First-principles data

Q: What does PBE+D3(BJ) give for cubic ZnCd$_{3}$O$_{4}$ [Pm$\bar{3}$m] (remark: doubtful: it includes the strain energy of another functional's geometry)?
A: The energy of mixing from CdO and ZnO in the Fm-3m structure is 70.89 meV/atom.